Simulation summary

Formula, Case, Method, Remark, Unrelaxed +1 → 0 transition level above the valence band of monolayer MoS2 [eV], Reorganisation energy released in charge state 0 after vertical charge transition from +1 [eV], ΔQ (+1/0) [amu^½ Å]
O interstitial near the amorphous HfO2/monolayer MoS2 interface, "3.7 Å into the amorphous HfO2 from interface 2, bonded to 1 Hf + 1 O at charge +1, bonded to 3 Hf at charge -2", HSE06+D3(BJ), one site in one model; one charge is only metastable; the glass itself may hold the carrier; the defect moves or rebonds away from this site; its depth differs with its charge; this method missed its lab check; includes rebonding, 1.77, 2.03, 19.3